Simulation summary

## tetragonal Ti4MnAu3 (space group P4/mmm)
GGA-PBEsol results
cell length a: 2.957 Å
c-axis lattice parameter: 14.19 Å